Simulation summary

r²SCAN+rVV10 run on short-circuited Ni(001)/PbZr0.5Ti0.5O3(001)/Ni(001) capacitor with a tetragonal P4mm film, 16 cation planes thick, ending in (Zr,Ti)O2 below and PbO above, ordered alloy, fcc Ni strained to fit the film, single domain, polarized toward the top interface, at the interface that the polarization points toward (remark: not checked against measurements) finished: areal density of contacts from the film's O to the electrode's Ni = 3.1 per nm², shortest length of contacts from the film's O to the electrode's Ni = 2.04 Å, mean length of contacts from the film's O to the electrode's Ni = 2.04 Å, areal density of contacts from the film's Pb to the electrode's Ni = 12.6 per nm², shortest length of contacts from the film's Pb to the electrode's Ni = 2.62 Å, mean length of contacts from the film's Pb to the electrode's Ni = 2.64 Å